Computed values

Task: estimate the r2SCAN+rVV10 result for a surface Zr atom (bonded to 6 O, and to Cl of the adsorbate; 1.1 Å below the adsorbate-free surface's top heavy atom) beside reacted SiMe3Cl (split into C3H9Si (on O) and Cl (on Zr)) on bare, unpassivated (001) surface of the monoclinic polymorph of ZrO<sub>2</sub> (surface coverage 0.93 nm⁻²) (remark: the surface is metastable, as it has a lower form; other products may be lower).
Answer: shortest Zr–O bond 2.00 Å, longest Zr-O bond distance 2.55 Å and surface–adsorbate Zr–Cl bond length 2.90 Å